[SevenNet-l3i5 (machine-learned potential)] ZnCdMgTeO6 in #146: volume = 11.8 Å³/atom